Calculated properties

crystal, symmetry, case, observed, method, result
"neutral SV center in 3C-SiC under (−1.4, +0.4, +1)% strain", -, -, -, PBE spin-spin tensor, zero-field splitting parameter D 1635 MHz; transverse zero-field splitting E 31.8 MHz
K2MoO4, Pna21, -, K2MoO4 (C2/m): formation enthalpy = -1498.7 kJ/mol (298 K), r2SCAN, formation energy per atom -2.27 eV per atom
HPd4Y4, "Cm, #8", NM calculation, -, r2SCAN, V/N 19.9 Å³/atom
CdO4S, "I4_1/a, #88", -, -, r2SCAN, magnetic moment per atom 0.00 μ_B/atom
Be3Co, "Pm-3m, #221", -, -, PBE, formation energy per atom -0.22 eV per atom
tetragonal SrTiO3, I4/mcm, -, -, r2SCAN, self-trapped hole (STH) binding energy 0.18 eV; STH level depth 1.01 eV
Cl4Cs2Pd, "I4/mmm, #139", (101) slab, -, r2SCAN+rVV10, ionization energy 5.69 eV
monticellite (CaMgO4Si), -, site: Mg, -, an estimate of Eu²⁺'s light (r2SCAN+U ΔSCF and a learned potential's force constants), estimated Stokes shift of the Eu²⁺ emission 0.41 eV; estimated FWHM of the Eu²⁺ emission band at 300 K 278 meV